compound, space group, case, method, result
CuS, F-43m, (111) surface, DFT-r2SCAN, surface energy 0.59 J/m2
Li₃Cs₄F₇, No. 150, -, DFT-r2SCAN, formation energy -2.95 eV/atom